compound & symmetry & system & theory & work function [eV] & experimental value \\
\hline
ZrTi & Amm2 & (100) surface, ending in Zr3Ti2 over Zr2Ti3 & r²SCAN & 4.2 & - \\
InSb$_2$Se$_3$(0001) surface & No. 164 & Se termination above In & r2SCAN+rVV10 & 5.2 & - \\
4H-Ag & P63/mmc & (10-11) surface, ending in Ag over Ag and Ag & r²SCAN & 4.3 & Ag (phase not stated): work function 4.64 eV (one particular crystal face) \\
IrGe$_4$(0001) surface & No. 152 & a half layer of Ge termination above Ge & r²SCAN & 4.6 & - \\
Hf$_6$CN$_2$(0001) surface & No. 162 & 3 Hf termination above CN$_2$ & r²SCAN & 4.7 & - \\
Ir$_3$MnBa$_2$O$_{12}$(0001) surface & No. 166 & Mn termination above Ba & r²SCAN & 3.5 & - \\
Sr(1 1 0) surface & No. 225 & a half layer of Sr termination above Sr & r²SCAN & 2.6 & Sr (Fm-3m): work function 2.7 eV (approximate value, photoelectric) \\
U$_2$MnN$_3$(0 1 1) surface & No. 71 & Mn termination above N & r²SCAN & 3.9 & - \\
CrMoY$_2$Si$_2$C(2 0 $\bar{1}$) surface & No. 8 & Y termination above C & r²SCAN & 2.5 & - \\
AuAg$_5$Y$_6$(0 0 1) surface & No. 65 & 3 Y termination above Ag$_2$Au & r²SCAN & 3.3 & - \\
ScGe3 & Cmcm & (131) surface, ending in 2 Ge over Ge & r²SCAN & 4.2 & - \\
Sn$_3$Ni$_4$Sb(0 1 0) surface & No. 25 & a half layer of Ni termination above 2 Sn & r²SCAN & 4.0 & - \\
Mo$_3$Si$_4$(1 0 1) surface & No. 139 & Si termination above Mo, Si, Mo, Si and Mo & r²SCAN & 4.5 & - \\
AlInZn$_2$La(1 0 1) surface & No. 119 & Zn termination above Al & r²SCAN & 4.3 & - \\
Hf2Zr2C3 & C2/m & (001) surface, ending in Hf over C & r²SCAN & 3.4 & - \\
Pd$_3$Np(1 0 0) surface & No. 221 & NpPd termination above 2 Pd & r²SCAN & 3.3 & - \\
HgBiN(0 0 1) surface & No. 2 & Bi termination above Bi and N & r2SCAN+rVV10 & 4.2 & - \\
Zr$_2$CO(0 1 0) surface & No. 15 & O (out of Zr$_2$CO) termination above Zr$_2$C (out of Zr$_2$CO) and Zr$_2$CO & r²SCAN & 4.3 & - \\
Al$_2$AuPtTi$_2$(10$\bar{1}$0) surface & No. 187 & a half layer of AuAl termination above PtAl & r²SCAN & 4.4 & - \\
Y5ScIn6 & Immm & (011) surface, ending in half a plane of Y over In, Y and In & r²SCAN & 3.3 & - \\
La$_6$Sb$_5$Te(0 1 0) surface & No. 12 & La$_2$SbTe termination above La$_2$Sb$_2$ & r2SCAN+rVV10 & 3.1 & - \\
Gd$_2$Ba$_3$O$_7$(1 0 1) surface & No. 139 & O termination above Ba & r²SCAN & 4.2 & - \\
V$_7$S$_8$(1 0 0) surface & No. 2 & 2 S termination above 4 V, 2 S, 2 S and V & r²SCAN & 4.6 & - \\
Ag$_3$F$_4$(0001) surface & No. 176 & Ag$_3$F$_4$ termination above Ag$_3$F$_4$ & r²SCAN & 5.9 & - \\